Calculated properties

Zn3BeSe4 (space group P-43m), uniaxial [001] strain of +3% | HSE06 | mean atomic volume: 22 Å³/atom
GaRu4Sc5 (space group P4/mmm) | r2SCAN | mean atomic volume: 17 Å³/atom